formula  case  functional  remark  Eth (thermochemical, 0 K) [eV]
the gas-phase dissociative ionization e⁻ + GaMe(tBu) → Ga(tBu) + CH3⁺ + 2 e⁻  -  CCSD(T)//ωB97X-D3(BJ)  not checked against measurements  11.24
fragmentation of an isolated Ge(NCO)₄ molecule into Ge(NCO)₃⁻ and NCO upon electron attachment  -  r2SCAN-D4//ωB97X-D3(BJ)  not checked against measurements  0.08
electron-induced loss of a singly charged oxygen cation from gas-phase PdOBr leaving neutral PdBr and 2 free electrons  -  CCSD(T)//ωB97X-D3(BJ)  not checked against measurements  16.02
the gas-phase dissociative electron attachment e⁻ + C6F14 → CF3CFCF2CF2CF2CF3⁻ + F  parent molecule: perfluorohexane  ωB97M-V//ωB97X-D3(BJ)  not checked against measurements  2.09
gas-phase dissociative electron attachment e⁻ + InMe2(SH) → InMe2⁻ + SH  -  r2SCAN-D4//ωB97X-D3(BJ)  not checked against measurements  2.14
gas-phase dissociative electron attachment e⁻ + Sn(OH)(Me-amd) → Sn(OH) + Me-amd⁻  Me-amd: N,N'-dimethylacetamidinato  r2SCAN-D4//ωB97X-D3(BJ)  not checked against measurements  1.78
fragmentation of an isolated GeF(NH₂)₃ molecule into GeF(NH₂)₂⁻ and NH₂ upon electron attachment  -  r2SCAN-D4//ωB97X-D3(BJ)  not checked against measurements  1.50
gas-phase dissociative ionization e⁻ + GeCl2(NMe3) → GeCl2 + NMe3⁺ + 2 e⁻  -  r2SCAN-D4//ωB97X-D3(BJ)  not checked against measurements  8.64
the gas-phase dissociative ionization e⁻ + BMe2(NH2) → BMe(NH2)⁺ + CH3 + 2 e⁻  -  PBE0-D3(BJ)//ωB97X-D3(BJ)  not checked against measurements  10.46
the gas-phase dissociative electron attachment e⁻ + CF3CH2I → CF3CH2 + I⁻  parent molecule: 1,1,1-trifluoro-2-iodoethane  ωB97M-V//ωB97X-D3(BJ)  not checked against measurements  -0.66
gas-phase dissociative electron attachment e⁻ + Mo(NtBu)2Me → Mo(NtBu)2⁻ + CH3  -  ωB97M-V//ωB97X-D3(BJ)  not checked against measurements  1.56
gas-phase dissociative ionization e⁻ + Ir(C5Me5)(CO)2 → Ir(CO)2⁺ + C5Me5 + 2 e⁻  -  r2SCAN-D4//ωB97X-D3(BJ)  not checked against measurements; a ground state's spin is unsure  12.58
reaction GaCl(NH₂)₂(g) + e⁻ → GaCl(NH₂)⁺(g) + NH₂⁻(g) + e⁻  -  B2GP-PLYP-D3(BJ)//ωB97X-D3(BJ)  not checked against measurements  10.54
Cl-atom loss on electron ionization of gaseous SiCl₃Br (products: SiCl₂Br⁺ + Cl + 2 e⁻)  -  PBE0-D3(BJ)//ωB97X-D3(BJ)  not checked against measurements  12.35
gas-phase dissociative electron attachment e⁻ + ZnMe(OCH2CF3) → ZnMe⁻ + OCH2CF3  -  PBE0-D3(BJ)//ωB97X-D3(BJ)  not checked against measurements  3.03
gas-phase electron-impact dissociative ionization Si(SiCl₃)Cl + e⁻ → SiCl₃⁺ + SiCl + 2e⁻  -  CCSD(T)//ωB97X-D3(BJ)  not checked against measurements  10.39
reaction WO₂(OH)(g) + e⁻ → WO₂⁺(g) + OH⁻(g) + e⁻  -  CCSD(T)//ωB97X-D3(BJ)  not checked against measurements  12.13
the gas-phase dissociative electron attachment e⁻ + Zr(CF3)(OMe)3 → Zr(OMe)3 + CF3⁻  -  r2SCAN-D4//ωB97X-D3(BJ)  not checked against measurements  1.52
the gas-phase dissociative ionization e⁻ + HfCpBr2 → HfCpBr + Br⁺ + 2 e⁻  -  PBE0-D3(BJ)//ωB97X-D3(BJ)  not checked against measurements; a ground state's spin is unsure  16.36
the gas-phase dissociative electron attachment e⁻ + MoCl3I → MoCl3 + I⁻  -  CCSD(T)//ωB97X-D3(BJ)  not checked against measurements; some of this molecule's thresholds have a large triples correction  -0.86
gas-phase dissociative ionization e⁻ + Al(iPr)2 → Al(iPr)⁺ + iPr + 2 e⁻  -  PBE0-D3(BJ)//ωB97X-D3(BJ)  not checked against measurements  8.55
gas-phase dissociative electron attachment e⁻ + MeCpH → C5H5 (SMILES [C]1=CC=CC1) + CH3⁻  parent molecule: 1-methylcyclopentadiene  CCSD(T)//ωB97X-D3(BJ)  not checked against measurements  4.52
the gas-phase dissociative ionization e⁻ + WH → W⁺ + H + 2 e⁻  -  ωB97M-V//ωB97X-D3(BJ)  not checked against measurements; includes a large, rough spin-orbit shift  10.45
gas-phase dissociative ionization e⁻ + GaH(OtBu) → Ga(OtBu) + H⁺ + 2 e⁻  -  r2SCAN-D4//ωB97X-D3(BJ)  not checked against measurements  14.82